DFT results

Within B3LYP-D4/C-PCM with no outer waters, [Fe(H<sub>3</sub>SiO<sub>4</sub>)<sub>2</sub>(H<sub>2</sub>O)<sub>4</sub>]⁺ in aqueous solution (octahedral, sextet, ligand bound by 2 O, protonated at O ×6; ligand, in any protonation state: silicate) is found to have a shortest bond length from Fe to the ligand's O of 1.873 Å, a longest bond length from Fe to the ligand's O of 1.886 Å, a shortest bond length from Fe to water of 2.118 Å and a longest bond length from Fe to water of 2.178 Å.
aqueous [Fe(NO3)(H2O)5]²⁺ (pentagonal bipyramidal, sextet, ligand bound by 2 O; ligand, in any protonation state: nitrate) was studied in B3LYP-D4/C-PCM with no outer waters, where its shortest bond length from Fe to the ligand's O equals 2.184 Å, its longest bond length from Fe to the ligand's O equals 2.199 Å, its shortest bond length from Fe to water equals 2.036 Å and its longest bond length from Fe to water equals 2.145 Å.